Computed values

compound & symmetry & case & functional & remark & result \\
\hline
α-Pa & - & substitutional Zr (Zr_Pa), site fraction 1/32 & GAM & doubtful: it includes the strain energy of another functional's geometry & substitution energy E_sub 0.32 eV \\
Ca3ZnAl3Sn2 & P-62m & - & PET-OMat-S (machine-learned potential) & - & Voigt–Reuss–Hill shear modulus 29.69 GPa; polycrystalline Young's modulus (Hill) 73.60 GPa; elastic modulus C11 79.54 GPa; elastic modulus C12 28.88 GPa; elastic modulus C13 32.43 GPa; elastic modulus C33 77.27 GPa \\
Y2PtNi3Si4 & P-4m2 & neutral Y vacancy, 30-atom cell & HISS & - & mean density of states in a window of roughly ±0.4 eV centred on EF 0.357 states/eV per atom \\
Mg₂CdZnO₄ & Pm, #6 & neutral vacancy on the Mg sublattice (V_Mg) (site 1 of 4), 32-site supercell & WC & - & net μ_spin per cell 2 μB; highest spin moment of any atom 0.542 μB \\
2Ha-TaSe₂ & - & As-for-Ta substitution (As_Ta), site fraction 1/8 & r2SCAN+D3(BJ) & - & substitution energy E_sub 3.60 eV \\
BaYPt₂(110) surface & P4/mmm, #123 & d_slab = 7.5 Å & PBEsol & doubtful & mean density of states in a window of roughly ±0.2 eV centred on EF 0.567 states/eV per atom \\
Sc₄Pt₂AgZn(11-20) surface & R-3m, #166 & d_slab = 9.3 Å & AM05 & - & mean density of states in a window of roughly ±0.2 eV centred on EF 0.835 states/eV per atom \\
MgZnIn₄Si₂N₈ & Amm2, #38 & - & vdW-DF3-opt2 & - & calculated Eg 0.94 eV \\